With r2SCAN meta-GGA, we obtain for CsKTeO3 in P-3m1 an electric field gradient (EFG) Vzz at oxygen nuclei of 10.4 ×10²¹ V/m², an electric field gradient asymmetry η at the oxygen nucleus of 0.10, a magnitude of the O quadrupole coupling constant of 6.46 MHz and a max. NQR freq. (O) of 1.93 MHz.
With r2SCAN meta-GGA, we obtain for CaScAs in I4/mmm an electric field gradient (EFG) Vzz at calcium nuclei of -1.94 ×10²¹ V/m², an electric field gradient asymmetry η at the calcium nucleus of 0.00, a magnitude of the Ca quadrupole coupling constant of 1.92 MHz, a max. NQR freq. (Ca) of 0.411 MHz, an electric field gradient (EFG) Vzz at scandium nuclei of -3.95 ×10²¹ V/m² and an electric field gradient asymmetry η at the scandium nucleus of 0.51.